intermetallic AgNi4Sn (F-43m) was studied in HSE06 hybrid DFT, where its N(E) within ~0.4 eV of EF equals 0.634 states/eV per atom. Within r²SCAN+SOC, ordered LaZn0.5Hg2.5Si (Amm2) is found to have a N(E) within ~0.4 eV of EF of 0.310 states/eV per atom and a mixing enthalpy with respect to I4mm LaZn3Si and I4mm LaHg3Si of -8.845 meV atom⁻¹. ordered Zr0.5Ti0.5Te2 (P2/m) was studied in r²SCAN+D3(BJ), where its N(E) within ~0.4 eV of EF equals 0.383 states/eV per atom. Within DFT (PBEsol), ScTiAl6 (Fm-3m) is found to have a N(E) within ~0.4 eV of EF of 0.428 states/eV per atom, a G_VRH of 73.34 GPa, a polycrystalline Young's modulus (Hill) of 177.2 GPa, a Γ-point frequency of the computational cell's topmost phonon branch of 365.8 1/cm, a mixing enthalpy with respect to Pm-3m TiAl3 and Pm-3m ScAl3 of 4.893 meV atom⁻¹ and a Hill-averaged Poisson ratio of 0.208. Within r²SCAN+rVV10, Zr2HfNbSe8 (zirconium hafnium niobium selenide) (C2/m) (-1% (100) biaxial strain) is found to have a N(E) within ~0.4 eV of EF of 0.330 states/eV per atom, a strain-induced change in total energy of 1.429 meV atom⁻¹ and a mean in-plane stress (negative in compression) of -0.961 GPa. δ′-NbN (P63/mmc) was studied in r²SCAN+SOC, where its N(E) within ~0.4 eV of EF equals 0.193 states/eV per atom. Within MGGAC, Sr4Au4BiSb3 (P-43m) is found to have a N(E) within ~0.4 eV of EF of 0.050 states/eV per atom. Within rMS-RPBEl, MgMoSe4 (magnesium molybdenum selenide) (C2/c) (-3% (010) biaxial strain) is found to have a N(E) within ~0.4 eV of EF of 0.402 states/eV per atom. Within r2SCAN meta-GGA, Mg2HfZr3In6 (I4mm) (at 1.5 GPa) is found to have a N(E) within ~0.4 eV of EF of 0.483 states/eV per atom. Within r2SCAN meta-GGA, intermetallic CoIn4 (Ccce) (cell parameters taken from CoSn4) (remark: doubtful) is found to have a N(E) within ~0.4 eV of EF of 0.611 states/eV per atom, a spin polarization ratio near the Fermi energy of -33.23 % and a maximum local spin moment of 1.175 μB. Cu2GeSeTe2 (Cmc21) was studied in r²SCAN+rVV10, where its N(E) within ~0.4 eV of EF equals 0.221 states/eV per atom. Within r2SCAN meta-GGA, intermetallic Zr6Cr3IrPt2 (Cmmm) is found to have a N(E) within ~0.4 eV of EF of 0.706 states/eV per atom, a spin polarization ratio near the Fermi energy of -39.98 %, a Γ-point frequency of the computational cell's topmost phonon branch of 224.3 1/cm, a maximum local spin moment of 1.861 μB and a mixing enthalpy with respect to P4/mmm Zr2CrPt and P4/mmm Zr2CrIr of -1.542 meV atom⁻¹.